Simulation summary

Within HSE06 ΔSCF on r²SCAN+rVV10 geometries, a surface N atom (bonded to 2 H and 2 Si; donating 2 H bonds to N; 1.4 Å below the adsorbate-free surface's top heavy atom) beside the adsorbed product of the step N-H* + WCl5 → N-WCl4* + HCl on NH2- and NH-covered beta-phase Si3N4(0001) (6.0 and 6.0 per nm², respectively) (areal coverage of 0.67 per square nanometer) (remark: its lab check passed, but had no case like this; the product may have lower forms) is found to have a N 1s binding energy (referenced to the vacuum level of the adsorbate-free surface, calibrated to one measured line) of 403.13 eV and a N 1s binding energy shift relative to the substrate peak of 2.69 eV.